Simulation summary

(001) Ti5C4O surface (Immm, no. 71), 22.8 Å thin film by HSEsol -> density of states N(E) averaged over approximately E_F ± 0.2 eV 0.195 states/eV per atom